First-principles data

compound  symmetry  system  method  remark  result
L12 Ni3Ge  -  Pd at the Ge position (Pd_Ge), site fraction 1/8  DFT (r2SCAN)  -  density of states within about 0.4 eV of the Fermi level 0.785 states/eV per atom; spin polarisation near the Fermi level -30.90 %; net spin moment of the cell 4.467 μB; largest spin moment on one atom 0.212 μB
Al2In3P5  C2/m  Si at the Al position (Si_Al), site fraction 1/6  vdW-DF2  doubtful: the cells may differ in a second way, such as a distortion that only some of them made, so their differences needn't come from the stated change  density of states within about 0.4 eV of the Fermi level 0.299 states/eV per atom
Sc5SiTe4  I4/m  -  DFT (PBEsol)  -  density of states within about 0.4 eV of the Fermi level 0.544 states/eV per atom
In2Au3Pd  C2/m  -  DFT (PBEsol)  -  density of states within about 0.4 eV of the Fermi level 0.310 states/eV per atom
Pt2Si  P31m  Cr substituting for Si (site 1 of 2), 1 in 9  PBEsol+SOC  -  density of states within about 0.4 eV of the Fermi level 0.382 states/eV per atom; net spin moment of the cell 2.219 μB; largest spin moment on one atom 2.235 μB; largest orbital moment on one atom, in size 0.201 μB
Al6Ni3Co2Ru  Pmm2  -  SCAN  -  density of states within about 0.4 eV of the Fermi level 0.326 states/eV per atom; spin polarisation near the Fermi level 14.30 %; largest spin moment on one atom 0.947 μB
Mo2W5Nb  I4/mmm  neutral Mo on the Nb site (Mo_Nb), simulation box of 32 atoms  HISS  -  density of states within about 0.4 eV of the Fermi level 0.298 states/eV per atom
Al2CuNiIr2Zr2  P-4m2  Hf at the Zr position (Hf_Zr), with 25% hafnium  revTPSS  -  density of states within about 0.4 eV of the Fermi level 0.626 states/eV per atom
Pd4NiCuSn2  Pmmm  Ag substituting for Ni, 1 in 4  DFT (PBEsol)  -  density of states within about 0.4 eV of the Fermi level 0.415 states/eV per atom
SnInLaCa3Ge4  Pm  -  DFT (PBEsol)  -  density of states within about 0.4 eV of the Fermi level 0.384 states/eV per atom; energy of mixing from La4InSnGe4 and Ca4InSnGe4 in the P4/m structure -6.456 meV/atom
Al2Mn2LaC  P4/mmm  neutral vacant Al site (Va_Al), simulation box of 24 atoms  hybrid DFT (HSE06)  doubtful: the result may owe much to the strain of another method's geometry  density of states within about 0.4 eV of the Fermi level 0.339 states/eV per atom; spin polarisation near the Fermi level 6.17 %; net spin moment of the cell 22.82 μB; largest spin moment on one atom 3.208 μB
Ni2PtRhGe2  P4mm  neutral vacant Rh site (Va_Rh), simulation box of 24 atoms  MS2  -  density of states within about 0.4 eV of the Fermi level 0.407 states/eV per atom